Calculated properties

Q: What does PBE give for NiPdGe2 (space group Pmn21, no. 31) (remark: doubtful: it includes the strain energy of another functional's geometry)?
A: The formation energy from the elements is -0.27 eV/atom.

Task: estimate the PBE result for the (110) surface plane of silver indium ditelluride (space group I-42d, no. 122) (9.3 Å thin film).
Answer: ionization potential (IP) 5.17 eV